Calculated properties

HSE06 hybrid DFT predicts that an iridium-on-palladium substitution in PdCs2Sb2 [C2/c] (substitution level 1/6) (remark: doubtful: it includes the strain energy of another functional's geometry) has a substitution energy E_sub of 1.73 eV.

DFT (PBEsol) gives the (100) surface plane of CaCs2I4 [I4/mmm] (9.1 Å thick layer) a calculated minimum direct band gap of 3.602 eV.

HSE06 hybrid DFT gives an arsenic-on-phosphorus substitution in Fe4ZrP2 [P42/mnm] (substitution level 1/8) (remark: doubtful: the cell isn't fully relaxed) a density of states within about 0.4 eV of the Fermi energy of 0.320 states/eV per atom, an electron spin polarization in an energy window around E_F of -35.45 %, a net spin magnetic moment per cell of 44.75 Bohr magnetons and a highest spin magnetic moment among all atomic sites of 3.026 Bohr magnetons.

r2SCAN meta-GGA predicts that TaNaN2 [I-42d] has a calculated largest energy gap near the Fermi level of 3.118 eV and a calculated gap between the highest occupied and lowest unoccupied levels of 3.118 eV.